With DD-PBE0 on HSE06 geometries, we obtain for a Cl–Y defect pair (Cl_{O}–Y_{Zr}) in m-zirconium(IV) oxide (charge -1, spin 1/2, on the O site with 3 Zr at a mean 2.09 Å, about C1 symmetry, nucleus: Zr with 7 O at 2.06 to 2.29 Å, 3.11 Å from the atom with the most spin) (remark: not checked against measurements; the sign means little, as η is near 1) a quadrupole coupling eQVzz/h of ⁹¹Zr of 8.88 MHz.
Calculations on a La–W defect pair (La_{Zr}–W_{Hf}) in hafnium zirconate (HfZrO4) (space group Pc) (polar orthorhombic phase, Hf and Zr in alternate (001) planes, charge -2, spin 3/2, about C1 symmetry, nucleus: Zr with 7 O at 2.05 to 2.22 Å, 3.48 Å from the atom with the most spin) with DD-PBE0 on HSE06 geometries (remark: not checked against measurements) yield a quadrupole coupling eQVzz/h of ⁹¹Zr of 30.0 MHz.